Relaxed structures from a DFT study of CH2CC adsorbed on Al/Cu-terminated η2-CuAl(001) (axes b < c < a)

They can include metastable forms and reference structures, such as a clean host or a free molecule. Learned potentials proposed many of the starting structures, and made any amorphous part.

A slab (Al60C3Cu55H2), relaxed in rev-vdW-DF2 with the first 80 atoms held:
120
Lattice="11.861 0 0 -5.7262 10.3872 0 0 0 27.5" pbc="T T F"
Al 3.222 1.439 6
Cu 5.719 1.651 6.026
Al -0.295 3.516 6
Cu 2.202 3.728 6.026
Al 8.048 5.594 6
Cu -1.315 5.806 6.026
Al 4.531 7.671 6
Cu 7.028 7.883 6.026
Al 1.013 9.749 6
Cu 3.511 9.961 6.026
Al 8.217 1.863 6.053
Al 4.699 3.94 6.053
Al 1.182 6.018 6.053
Al -2.335 8.095 6.053
Al 6.008 10.173 6.053
Cu 1.074 1.818 7.314
Cu 9.417 3.895 7.314
Cu 5.9 5.973 7.314
Cu 2.382 8.05 7.314
Cu -1.135 10.128 7.314
Cu 10.333 1.429 7.399
Cu 6.815 3.507 7.399
Cu 3.298 5.584 7.399
Cu -0.219 7.662 7.399
Cu -3.737 9.739 7.399
Al 5.745 1.694 8.638
Al 2.228 3.772 8.638
Al -1.29 5.849 8.638
Al 7.054 7.926 8.638
Al 3.536 10.004 8.638
Al 2.954 0.985 8.86
Al -0.563 3.063 8.86
Al 7.78 5.14 8.86
Al 4.263 7.217 8.86
Al 0.745 9.295 8.86
Al 0.163 0.276 9.083
Al 8.507 2.353 9.083
Al 4.989 4.431 9.083
Al 1.472 6.508 9.083
Al -2.046 8.586 9.083
Cu 7.436 0.541 10.321
Cu 3.919 2.618 10.321
Cu 0.401 4.696 10.321
Cu -3.116 6.773 10.321
Cu 5.227 8.851 10.321
Cu 4.834 0.152 10.406
Cu 1.317 2.229 10.406
Cu -2.201 4.307 10.406
Cu 6.143 6.384 10.406
Cu 2.625 8.462 10.406
Al 9.552 0.107 11.668
Cu 0.189 0.319 11.694
Al 2.686 0.531 11.72
Al 6.035 2.185 11.668
Cu 8.532 2.397 11.694
Al -0.832 2.608 11.72
Al 2.517 4.262 11.668
Cu 5.015 4.474 11.694
Al 7.512 4.686 11.72
Al -1 6.34 11.668
Cu 1.497 6.551 11.694
Al 3.995 6.763 11.72
Al -4.518 8.417 11.668
Cu -2.02 8.629 11.694
Al 0.477 8.841 11.72
Cu 7.404 0.486 12.982
Cu 3.886 2.564 12.982
Cu 0.369 4.641 12.982
Cu -3.148 6.718 12.982
Cu 5.195 8.796 12.982
Cu 4.802 0.097 13.067
Cu 1.284 2.175 13.067
Cu -2.233 4.252 13.067
Cu 6.111 6.33 13.067
Cu 2.593 8.407 13.067
Al 0.214 0.362 14.305
Al 8.557 2.44 14.305
Al 5.04 4.517 14.305
Al 1.523 6.595 14.305
Al -1.995 8.672 14.305
Al -1.237 5.932 14.511
Al 7.096 7.997 14.522
Al 3.579 10.081 14.511
Al 5.764 1.713 14.607
Al 2.239 3.801 14.609
Al 2.957 1.009 14.72
Al -0.578 3.131 14.747
Al 7.817 5.196 14.722
Al 4.296 7.265 14.749
Al 0.811 9.325 14.757
Cu 6.726 3.42 16.001
Cu 10.238 1.291 16.053
Cu 4.164 3.014 16.078
Cu 3.284 5.429 16.078
Cu -0.283 7.527 16.067
Cu -3.817 9.588 16.06
Cu 7.672 1.001 16.2
Cu 0.687 5.136 16.195
Cu -2.84 7.209 16.161
Cu 5.48 9.279 16.166
Al 0.572 0.995 17.109
Al 8.911 3.069 17.111
Al 1.913 7.217 17.11
Al -1.597 9.294 17.143
Cu 3.033 1.037 17.232
Cu 7.895 5.291 17.208
Cu -0.462 3.203 17.259
Al -1.499 5.453 17.286
Cu 4.36 7.352 17.259
Al 6.812 7.493 17.258
Cu 0.831 9.481 17.283
Al 3.304 9.624 17.287
Al 5.409 5.043 17.534
Al 5.595 1.396 17.624
Al 1.95 3.493 17.575
C 3.583 2.628 18.208
C 4.835 2.881 18.733
C 5.236 4.106 19.378
H 6.207 4.113 19.887
H 4.444 4.617 19.948

A slab (Al60C3Cu55H2), relaxed in rev-vdW-DF2 with the first 80 atoms held:
120
Lattice="11.861 0 0 -5.7262 10.3872 0 0 0 27.5" pbc="T T F"
Al 3.222 1.439 6
Cu 5.719 1.651 6.026
Al -0.295 3.516 6
Cu 2.202 3.728 6.026
Al 8.048 5.594 6
Cu -1.315 5.806 6.026
Al 4.531 7.671 6
Cu 7.028 7.883 6.026
Al 1.013 9.749 6
Cu 3.511 9.961 6.026
Al 8.217 1.863 6.053
Al 4.699 3.94 6.053
Al 1.182 6.018 6.053
Al -2.335 8.095 6.053
Al 6.008 10.173 6.053
Cu 1.074 1.818 7.314
Cu 9.417 3.895 7.314
Cu 5.9 5.973 7.314
Cu 2.382 8.05 7.314
Cu -1.135 10.128 7.314
Cu 10.333 1.429 7.399
Cu 6.815 3.507 7.399
Cu 3.298 5.584 7.399
Cu -0.219 7.662 7.399
Cu -3.737 9.739 7.399
Al 5.745 1.694 8.638
Al 2.228 3.772 8.638
Al -1.29 5.849 8.638
Al 7.054 7.926 8.638
Al 3.536 10.004 8.638
Al 2.954 0.985 8.86
Al -0.563 3.063 8.86
Al 7.78 5.14 8.86
Al 4.263 7.217 8.86
Al 0.745 9.295 8.86
Al 0.163 0.276 9.083
Al 8.507 2.353 9.083
Al 4.989 4.431 9.083
Al 1.472 6.508 9.083
Al -2.046 8.586 9.083
Cu 7.436 0.541 10.321
Cu 3.919 2.618 10.321
Cu 0.401 4.696 10.321
Cu -3.116 6.773 10.321
Cu 5.227 8.851 10.321
Cu 4.834 0.152 10.406
Cu 1.317 2.229 10.406
Cu -2.201 4.307 10.406
Cu 6.143 6.384 10.406
Cu 2.625 8.462 10.406
Al 9.552 0.107 11.668
Cu 0.189 0.319 11.694
Al 2.686 0.531 11.72
Al 6.035 2.185 11.668
Cu 8.532 2.397 11.694
Al -0.832 2.608 11.72
Al 2.517 4.262 11.668
Cu 5.015 4.474 11.694
Al 7.512 4.686 11.72
Al -1 6.34 11.668
Cu 1.497 6.551 11.694
Al 3.995 6.763 11.72
Al -4.518 8.417 11.668
Cu -2.02 8.629 11.694
Al 0.477 8.841 11.72
Cu 7.404 0.486 12.982
Cu 3.886 2.564 12.982
Cu 0.369 4.641 12.982
Cu -3.148 6.718 12.982
Cu 5.195 8.796 12.982
Cu 4.802 0.097 13.067
Cu 1.284 2.175 13.067
Cu -2.233 4.252 13.067
Cu 6.111 6.33 13.067
Cu 2.593 8.407 13.067
Al 0.214 0.362 14.305
Al 8.557 2.44 14.305
Al 5.04 4.517 14.305
Al 1.523 6.595 14.305
Al -1.995 8.672 14.305
Al 5.791 1.766 14.531
Al 2.266 3.836 14.534
Al -1.248 5.928 14.533
Al 7.109 7.936 14.577
Al 3.52 10.039 14.583
Al -0.528 3.131 14.728
Al 7.836 5.158 14.744
Al 4.264 7.218 14.677
Al 2.982 1.032 14.761
Al 0.746 9.366 14.767
Cu 10.271 1.318 15.956
Cu 5.459 9.214 15.959
Cu 6.713 3.377 16.076
Cu 3.21 5.436 16.067
Cu -0.274 7.53 16.084
Cu -3.866 9.622 16.064
Cu 7.733 0.987 16.234
Cu 4.15 3.045 16.198
Cu 0.66 5.129 16.182
Cu -2.864 7.23 16.198
Al 8.921 3.061 17.111
Al 5.43 5.212 17.117
Al 1.95 7.277 17.113
Cu 4.363 7.394 17.132
Al -1.618 9.306 17.093
Cu -0.494 3.187 17.232
Cu 7.867 5.32 17.239
Cu 2.965 1.1 17.285
Al 5.497 1.3 17.297
Al 1.93 3.298 17.276
Al -1.523 5.461 17.302
Cu 0.912 9.474 17.286
Al 0.355 0.791 17.444
Al 6.884 7.669 17.576
Al 3.52 9.809 17.565
C 4.957 10.246 18.912
C 6.02 9.658 19.249
C 7.016 8.652 19.423
H -3.818 9.026 19.541
H 6.765 7.972 20.253

A slab (Al60C3Cu55H2), relaxed in rev-vdW-DF2 with the first 80 atoms held:
120
Lattice="11.861 0 0 -5.7262 10.3872 0 0 0 27.5" pbc="T T F"
Al 3.222 1.439 6
Cu 5.719 1.651 6.026
Al -0.295 3.516 6
Cu 2.202 3.728 6.026
Al 8.048 5.594 6
Cu -1.315 5.806 6.026
Al 4.531 7.671 6
Cu 7.028 7.883 6.026
Al 1.013 9.749 6
Cu 3.511 9.961 6.026
Al 8.217 1.863 6.053
Al 4.699 3.94 6.053
Al 1.182 6.018 6.053
Al -2.335 8.095 6.053
Al 6.008 10.173 6.053
Cu 1.074 1.818 7.314
Cu 9.417 3.895 7.314
Cu 5.9 5.973 7.314
Cu 2.382 8.05 7.314
Cu -1.135 10.128 7.314
Cu 10.333 1.429 7.399
Cu 6.815 3.507 7.399
Cu 3.298 5.584 7.399
Cu -0.219 7.662 7.399
Cu -3.737 9.739 7.399
Al 5.745 1.694 8.638
Al 2.228 3.772 8.638
Al -1.29 5.849 8.638
Al 7.054 7.926 8.638
Al 3.536 10.004 8.638
Al 2.954 0.985 8.86
Al -0.563 3.063 8.86
Al 7.78 5.14 8.86
Al 4.263 7.217 8.86
Al 0.745 9.295 8.86
Al 0.163 0.276 9.083
Al 8.507 2.353 9.083
Al 4.989 4.431 9.083
Al 1.472 6.508 9.083
Al -2.046 8.586 9.083
Cu 7.436 0.541 10.321
Cu 3.919 2.618 10.321
Cu 0.401 4.696 10.321
Cu -3.116 6.773 10.321
Cu 5.227 8.851 10.321
Cu 4.834 0.152 10.406
Cu 1.317 2.229 10.406
Cu -2.201 4.307 10.406
Cu 6.143 6.384 10.406
Cu 2.625 8.462 10.406
Al 9.552 0.107 11.668
Cu 0.189 0.319 11.694
Al 2.686 0.531 11.72
Al 6.035 2.185 11.668
Cu 8.532 2.397 11.694
Al -0.832 2.608 11.72
Al 2.517 4.262 11.668
Cu 5.015 4.474 11.694
Al 7.512 4.686 11.72
Al -1 6.34 11.668
Cu 1.497 6.551 11.694
Al 3.995 6.763 11.72
Al -4.518 8.417 11.668
Cu -2.02 8.629 11.694
Al 0.477 8.841 11.72
Cu 7.404 0.486 12.982
Cu 3.886 2.564 12.982
Cu 0.369 4.641 12.982
Cu -3.148 6.718 12.982
Cu 5.195 8.796 12.982
Cu 4.802 0.097 13.067
Cu 1.284 2.175 13.067
Cu -2.233 4.252 13.067
Cu 6.111 6.33 13.067
Cu 2.593 8.407 13.067
Al 0.214 0.362 14.305
Al 8.557 2.44 14.305
Al 5.04 4.517 14.305
Al 1.523 6.595 14.305
Al -1.995 8.672 14.305
Al 5.795 1.76 14.516
Al 2.268 3.848 14.518
Al -1.225 5.917 14.501
Al 3.56 10.072 14.517
Al 7.052 7.926 14.601
Al -0.54 3.109 14.736
Al 7.831 5.14 14.726
Al 4.242 7.262 14.738
Al 0.758 9.34 14.742
Al 2.99 1.065 14.781
Cu -2.877 7.152 16.033
Cu -3.79 9.599 15.977
Cu 10.24 1.279 16.055
Cu 6.723 3.358 16.072
Cu 3.235 5.429 16.082
Cu -0.319 7.525 16.079
Cu 5.468 9.236 16.066
Cu 7.686 0.962 16.182
Cu 4.167 3.015 16.191
Cu 0.666 5.126 16.169
Al 8.922 3.061 17.117
Al 5.435 5.155 17.147
Al 1.907 7.207 17.116
Cu -0.476 3.209 17.241
Cu 7.874 5.3 17.226
Cu 0.851 9.416 17.246
Al 0.413 0.937 17.341
Al 5.493 1.23 17.279
Al 1.974 3.327 17.269
Al -1.526 5.468 17.269
Cu 4.403 7.379 17.259
Al 3.342 9.608 17.297
Cu 3.078 1.093 17.362
Al -1.642 9.084 17.539
Al 6.897 7.619 17.574
C -3.972 10.162 18.077
C -3.771 8.901 18.634
C -2.557 8.565 19.332
H -2.435 7.537 19.69
H -2.177 9.334 20.02

A slab (Al60C3Cu55H2), relaxed in rev-vdW-DF2 with the first 80 atoms held:
120
Lattice="11.861 0 0 -5.7262 10.3872 0 0 0 27.5" pbc="T T F"
Al 3.222 1.439 6
Cu 5.719 1.651 6.026
Al -0.295 3.516 6
Cu 2.202 3.728 6.026
Al 8.048 5.594 6
Cu -1.315 5.806 6.026
Al 4.531 7.671 6
Cu 7.028 7.883 6.026
Al 1.013 9.749 6
Cu 3.511 9.961 6.026
Al 8.217 1.863 6.053
Al 4.699 3.94 6.053
Al 1.182 6.018 6.053
Al -2.335 8.095 6.053
Al 6.008 10.173 6.053
Cu 1.074 1.818 7.314
Cu 9.417 3.895 7.314
Cu 5.9 5.973 7.314
Cu 2.382 8.05 7.314
Cu -1.135 10.128 7.314
Cu 10.333 1.429 7.399
Cu 6.815 3.507 7.399
Cu 3.298 5.584 7.399
Cu -0.219 7.662 7.399
Cu -3.737 9.739 7.399
Al 5.745 1.694 8.638
Al 2.228 3.772 8.638
Al -1.29 5.849 8.638
Al 7.054 7.926 8.638
Al 3.536 10.004 8.638
Al 2.954 0.985 8.86
Al -0.563 3.063 8.86
Al 7.78 5.14 8.86
Al 4.263 7.217 8.86
Al 0.745 9.295 8.86
Al 0.163 0.276 9.083
Al 8.507 2.353 9.083
Al 4.989 4.431 9.083
Al 1.472 6.508 9.083
Al -2.046 8.586 9.083
Cu 7.436 0.541 10.321
Cu 3.919 2.618 10.321
Cu 0.401 4.696 10.321
Cu -3.116 6.773 10.321
Cu 5.227 8.851 10.321
Cu 4.834 0.152 10.406
Cu 1.317 2.229 10.406
Cu -2.201 4.307 10.406
Cu 6.143 6.384 10.406
Cu 2.625 8.462 10.406
Al 9.552 0.107 11.668
Cu 0.189 0.319 11.694
Al 2.686 0.531 11.72
Al 6.035 2.185 11.668
Cu 8.532 2.397 11.694
Al -0.832 2.608 11.72
Al 2.517 4.262 11.668
Cu 5.015 4.474 11.694
Al 7.512 4.686 11.72
Al -1 6.34 11.668
Cu 1.497 6.551 11.694
Al 3.995 6.763 11.72
Al -4.518 8.417 11.668
Cu -2.02 8.629 11.694
Al 0.477 8.841 11.72
Cu 7.404 0.486 12.982
Cu 3.886 2.564 12.982
Cu 0.369 4.641 12.982
Cu -3.148 6.718 12.982
Cu 5.195 8.796 12.982
Cu 4.802 0.097 13.067
Cu 1.284 2.175 13.067
Cu -2.233 4.252 13.067
Cu 6.111 6.33 13.067
Cu 2.593 8.407 13.067
Al 0.214 0.362 14.305
Al 8.557 2.44 14.305
Al 5.04 4.517 14.305
Al 1.523 6.595 14.305
Al -1.995 8.672 14.305
Al 5.787 1.763 14.541
Al 2.272 3.836 14.518
Al 3.576 10.078 14.529
Al -1.246 5.875 14.563
Al 7.068 7.964 14.573
Al -0.511 3.085 14.731
Al 4.251 7.278 14.731
Al 2.984 1.031 14.753
Al 7.795 5.193 14.784
Al 0.77 9.344 14.761
Cu 3.214 5.444 16.045
Cu -2.858 7.166 16.037
Cu 10.243 1.3 16.068
Cu 6.738 3.37 16.099
Cu 0.671 5.123 16.146
Cu -0.315 7.511 16.082
Cu -3.824 9.593 16.06
Cu 7.7 0.99 16.194
Cu 4.18 3.058 16.18
Cu 5.481 9.302 16.189
Al 0.583 0.984 17.125
Al 8.978 3.153 17.113
Al 5.421 5.195 17.086
Al 1.889 7.214 17.112
Al -1.644 9.279 17.128
Cu -0.447 3.211 17.219
Cu 4.336 7.376 17.232
Cu 3.043 1.136 17.257
Al 5.512 1.303 17.307
Al 2.002 3.395 17.305
Cu 7.893 5.342 17.303
Cu 0.827 9.447 17.265
Al 3.303 9.613 17.309
Al 6.772 7.655 17.472
Al -1.343 5.534 17.556
C 7.927 7.003 18.874
C -2.877 6.517 19.336
C -1.549 6.052 19.539
H -0.856 6.832 19.886
H -1.458 5.147 20.158

A slab (Al60C3Cu55H2), relaxed in rev-vdW-DF2 with the first 80 atoms held:
120
Lattice="11.861 0 0 -5.7262 10.3872 0 0 0 27.5" pbc="T T F"
Al 3.222 1.439 6
Cu 5.719 1.651 6.026
Al -0.295 3.516 6
Cu 2.202 3.728 6.026
Al 8.048 5.594 6
Cu -1.315 5.806 6.026
Al 4.531 7.671 6
Cu 7.028 7.883 6.026
Al 1.013 9.749 6
Cu 3.511 9.961 6.026
Al 8.217 1.863 6.053
Al 4.699 3.94 6.053
Al 1.182 6.018 6.053
Al -2.335 8.095 6.053
Al 6.008 10.173 6.053
Cu 1.074 1.818 7.314
Cu 9.417 3.895 7.314
Cu 5.9 5.973 7.314
Cu 2.382 8.05 7.314
Cu -1.135 10.128 7.314
Cu 10.333 1.429 7.399
Cu 6.815 3.507 7.399
Cu 3.298 5.584 7.399
Cu -0.219 7.662 7.399
Cu -3.737 9.739 7.399
Al 5.745 1.694 8.638
Al 2.228 3.772 8.638
Al -1.29 5.849 8.638
Al 7.054 7.926 8.638
Al 3.536 10.004 8.638
Al 2.954 0.985 8.86
Al -0.563 3.063 8.86
Al 7.78 5.14 8.86
Al 4.263 7.217 8.86
Al 0.745 9.295 8.86
Al 0.163 0.276 9.083
Al 8.507 2.353 9.083
Al 4.989 4.431 9.083
Al 1.472 6.508 9.083
Al -2.046 8.586 9.083
Cu 7.436 0.541 10.321
Cu 3.919 2.618 10.321
Cu 0.401 4.696 10.321
Cu -3.116 6.773 10.321
Cu 5.227 8.851 10.321
Cu 4.834 0.152 10.406
Cu 1.317 2.229 10.406
Cu -2.201 4.307 10.406
Cu 6.143 6.384 10.406
Cu 2.625 8.462 10.406
Al 9.552 0.107 11.668
Cu 0.189 0.319 11.694
Al 2.686 0.531 11.72
Al 6.035 2.185 11.668
Cu 8.532 2.397 11.694
Al -0.832 2.608 11.72
Al 2.517 4.262 11.668
Cu 5.015 4.474 11.694
Al 7.512 4.686 11.72
Al -1 6.34 11.668
Cu 1.497 6.551 11.694
Al 3.995 6.763 11.72
Al -4.518 8.417 11.668
Cu -2.02 8.629 11.694
Al 0.477 8.841 11.72
Cu 7.404 0.486 12.982
Cu 3.886 2.564 12.982
Cu 0.369 4.641 12.982
Cu -3.148 6.718 12.982
Cu 5.195 8.796 12.982
Cu 4.802 0.097 13.067
Cu 1.284 2.175 13.067
Cu -2.233 4.252 13.067
Cu 6.111 6.33 13.067
Cu 2.593 8.407 13.067
Al 0.214 0.362 14.305
Al 8.557 2.44 14.305
Al 5.04 4.517 14.305
Al 1.523 6.595 14.305
Al -1.995 8.672 14.305
Al 5.812 1.772 14.497
Al 2.262 3.853 14.523
Al -1.254 5.931 14.537
Al 3.599 10.067 14.523
Al 7.047 7.942 14.593
Al -0.524 3.108 14.749
Al 7.834 5.16 14.727
Al 4.253 7.28 14.742
Al 0.769 9.347 14.749
Al 3.032 1.071 14.848
Cu -3.803 9.621 15.937
Cu 7.712 0.964 16.136
Cu 10.253 1.295 16.06
Cu 6.728 3.371 16.056
Cu 3.213 5.451 16.071
Cu -0.339 7.55 16.1
Cu 4.18 3.065 16.217
Cu 0.644 5.153 16.17
Cu -2.9 7.24 16.168
Cu 5.541 9.288 16.243
Al 0.616 1.015 17.071
Al 8.928 3.072 17.106
Al 5.439 5.199 17.126
Al 1.883 7.25 17.1
Cu 7.876 5.294 17.204
Cu 4.356 7.387 17.232
Al 5.557 1.306 17.255
Cu -0.475 3.232 17.25
Al 1.995 3.438 17.329
Al -1.535 5.497 17.312
Al -1.709 9.261 17.35
Cu 0.793 9.467 17.256
Al 3.31 9.623 17.302
Cu 3.067 1.212 17.452
Al 6.878 7.603 17.617
C -2.85 10.223 18.837
C -3.458 9.223 19.284
C -4.356 8.145 19.517
H -3.904 7.268 20.006
H 6.629 8.473 20.102
